DFT results

With DFT-HSE06, we obtain for a Si dangling bond (backed by three Si) near the interface of HfO2 on Si(001) (0.6 Å into the Si from interface 1, the upper (001) face of Si against HfO2, total charge 0, reaction: Si-H + HF → Si-F + H2) (remark: one path at one site in one model; an end point may not be fully relaxed; more than one step, with one saddle converged; not checked against measurements) an energy of the transition state relative to the neutral passivated site alone and HF in the gas of 1.59 eV.